According to r2SCAN+U, FeTaO4 (C2/m, No. 12) has an absolute local spin moment on Fe including SOC of 3.91 μB.
At the r2SCAN+rVV10 level, PdAu2Bi4 (C2/m, No. 12) shows an unscreened intraband plasma energy of 6.25 eV, a smallest eigenvalue of the unscreened plasma frequency tensor of 4.86 eV, a first (lowest) plasmon energy of 10.61 eV, a −ε′/ε″ (633 nm) of 1.2, an αs (opaque sample) of 23 % and a visible light transmission (VLT) through a 10 nm film of 24 %.
At the r²SCAN level, CaGeP2 (I-42d) shows a volume per atom of 23.1 Å3/atom.
According to r²SCAN, Y8C3Se4S (R-3m, No. 166) has a heat of formation of -1.62 eV atom⁻¹.
At the r²SCAN level, Ca3Pt5Al6 (Pmmn, No. 59) shows a 5d-projected electron count per Pt site in the occupied bands of 9.2, a centre of gravity of the occupied Pt 5d states with respect to the Fermi energy of -3.80 eV, a 3p-projected electron count per Al site in the occupied bands of 2.3 and a centre of gravity of the occupied Al 3p states with respect to the Fermi energy of -3.46 eV.
At the r²SCAN level, Hf2RuPdBi2 (I-42d) shows an E(VB) − E(VB−1) of 0.00 eV.
According to r²SCAN, SrMg4Sn2 (P42/mnm, No. 136) has a volume per atom of 26.3 Å3/atom.
According to r²SCAN, Sr2Ru2Rh3B4 (Fmmm, No. 69) has an electronic density of states at the Fermi level N(EF) of 0.44 per eV per atom.